First-principles data

RbAsS₂ in Cc, +1% biaxial strain in the (010) plane by r2SCAN meta-GGA (remark: without LO-TO splitting) -> highest-frequency Γ mode without LO–TO splitting 437 cm⁻¹
NaHf₂N₃ in P3̄m1 by HSE06 hybrid DFT -> theoretical energy gap 2.9 eV